DFT results

| crystal | space group | method | remark | result |
|---|---|---|---|---|
| SrLaMo2O8 | I-4 | r²SCAN+U | - | formation energy -2.75 eV/atom |
| Sc₅Co₄In | P4/mmm, tetragonal | DFT-r2SCAN | metallic, and in good metals electrons carry most of the heat | bulk over shear modulus 1.52; longitudinal sound speed 5.51 km/s; transverse sound speed 3.26 km/s; mean sound speed 3.61 km/s; Debye temperature 418 K; minimum lattice thermal conductivity 1.0 W/(m K) |
| CsFeS₂ | Immm, orthorhombic | DFT-r2SCAN | - | mean spins with what they induce (Fe) 4.12 μB |
| NaLiReBr₆ | P-31c, trigonal | r²SCAN+rVV10 | - | electron effective mass 7.00 m_e |
| Mg5Pd2Ga5 | C2/m | DFT-r2SCAN | - | resistivity times mean free path along worst axis 19.3 ×10⁻¹⁶ Ω m² |
| silver indium tungstate | P2/c, monoclinic | DFT-r2SCAN | - | elastic constant (C44) 59.1 GPa; elastic constant (C55) 34.8 GPa; elastic constant (C66) 24.0 GPa; elastic constant (C15) 0.0 GPa; elastic constant (C25) -7.4 GPa; elastic constant (C35) 4.2 GPa |
| CeRu₂Si₂ | I4/mmm, tetragonal | DFT-r2SCAN | - | plasma frequency 3.32 eV; rms Fermi velocity 3.32 ×10⁵ m/s; resistivity times mean free path 17.8 ×10⁻¹⁶ Ω m²; lowest plasma frequency 2.68 eV; highest plasma frequency 4.32 eV; resistivity times mean free path along best axis 11.2 ×10⁻¹⁶ Ω m² |
| ScZrSb₂ | I4₁/amd, tetragonal | r²SCAN+rVV10 | - | nearest neighbours (Sc–Sb) 2.91 Å; nearest neighbours (Zr–Sb) 2.91 Å |
| AuScS2 | R3m | r²SCAN+SOC | - | valence spin splitting 24 meV; valence spin splitting coefficient α 0.42 eV Å; conduction spin splitting 2 meV; conduction spin splitting coefficient α 0.13 eV Å |
| Y₆GeSi₂Se₃ | C2/m, monoclinic | DFT-r2SCAN | - | unscreened plasma energy of free electrons 2.09 eV; least unscreened plasma energy over polarisations 1.86 eV; lowest plasmon 15.52 eV; sunlight absorbed by an opaque piece 61 %; daylight through a 10 nm film 43 %; width of hyperbolic range 0.00 eV |
| K₂CrWN₄ | P1, triclinic | DFT-r2SCAN | - | sizes of spin moments (with spin-orbit coupling, Cr) 1.35 μB |
| alpha-Ni2P2O7 | P21/c | r²SCAN+U | - | electron mass (at 2° from [101]) 34 m_e; electron mass (along b) 37 m_e |
| RbLiAg₂Te₂ | C2/m, monoclinic | r²SCAN+rVV10 | - | nearest neighbours (Li–Ag) 2.74 Å; nearest neighbours (Ag–Te) 2.76 Å; nearest neighbours (Li–Te) 2.80 Å; nearest neighbours (Rb–Te) 3.66 Å |
| Ba₃PtSe₂ | Immm, orthorhombic | r²SCAN+rVV10 | - | mean Bader basin volume (Ba) 27.8 Å³; mean Bader basin volume (Pt) 41.3 Å³; mean Bader basin volume (Se) 41.8 Å³ |
| PbZnBP2O9 | P-1 | DFT-r2SCAN | - | electrons per atom (filled shells, B 2p) 1.0; band centre from the valence band top (filled shells, B 2p) -6.52 eV; electrons per atom (filled shells, P 3p) 1.1; band centre from the valence band top (filled shells, P 3p) -5.42 eV; electrons per atom (filled shells, O 2p) 5.0; band centre from the valence band top (filled shells, O 2p) -3.06 eV |
| SrCaMn(PO₄)₂ | P-1, triclinic | r²SCAN+U | - | electron effective mass 0.56 m_e |